## bare (110)-oriented molybdenum surface, ordered monolayer of the phosphonic acid C4H11O3P (R-PO(OH)2 → RPO3H* + ½ H2, R = butyl), surface density 4.77 molecules per nm², 1 in each cell
rev-vdW-DF2 results
remark: this kind of calculation missed its lab check; such tilts were far too large
tail tilt angle θ from the surface normal: 41 degrees